Simulation summary

When Sr2Ni2SnSi3 (Cm) (-0.75% uniaxial strain along [100]) is calculated with DFT-PBEsol, the density of states within about 0.4 eV of the Fermi level is 0.446 states/eV per atom, the energy relative to the unstrained cell is 0.326 meV/atom and the uniaxial stress, positive in tension is -0.741 GPa.
When FeCoIn (P3m1) is calculated with PET-OMat-S (machine-learned potential) (remark: without LO-TO splitting), the highest zone-center phonon frequency is 248 cm-1.
When TaSn2S2Se4 (C2/m) is calculated with DFT-HSE06 (remark: doubtful: it includes the strain energy of another functional's geometry), the formation energy is -0.53 eV/atom.
We ran DFT-r2SCAN on In$_{4}$Al$_{3}$P$_{6}$Sb (R3m) and found that its mean electron effective mass is 0.13 m_e.